First-principles data

| Formula | Symmetry | Case | Theory | Remark | Result |
|---|---|---|---|---|---|
| Zr(cyclo[CCHCHCHCH])Cl3 adsorbed on Al-terminated D023-ZrAl3(110) | - | - | rev-vdW-DF2 | - | net charge of the adsorbed species by Bader analysis -2.10 e; adsorbate-induced work function change, one adsorbate per 1.47 nm² -0.22 eV; highest-frequency harmonic mode of the adsorbate 3142 1/cm |
| ordered In0.5Al0.5P | P-4m2, no. 115 | point defect Pb_In | DD-RSH-CAM | this method missed its lab check on levels | no-phonon line energy for hole trapping by the defect in charge state 0 1.63 eV; lattice reorganization energy λ (h⁺ capture, initial q = 0) 0.25 eV; ⟨ħω⟩ (h⁺ capture, initial q = 0) 37 meV; lower limit on the Huang–Rhys factor for hole capture by a center of charge 0 6.8; classical hole capture barrier (q = 0) 1.87 eV; luminescence peak if a centre of charge 0 captures a hole radiatively 1.37 eV |
| amorphous oxide of Ga and Zn in the atomic ratio 1:5 | - | Zn atom (bonded to 4 O; 3.97 Å from the defect) at interstitial H (charge +1; as a hydroxyl; nearest metals Zn at 2.4 Å, Ga at 2.5 Å, Zn at 2.6 Å, Zn at 2.6 Å and Zn at 2.8 Å) | HSE06 on r²SCAN geometries | such values missed their lab check; a learned potential made the glass; includes a lasting rearrangement of the glass | ⁶⁷Zn quadrupolar coupling constant C_Q 27.8 MHz |
| one H atom on free-standing pristine monolayer 1H-WS2 | - | at the transition state for passing through | r²SCAN+rVV10 | bonds of the sheet break open | ΔE_def of the membrane 1.09 eV; net spin magnetisation 1 μ_B |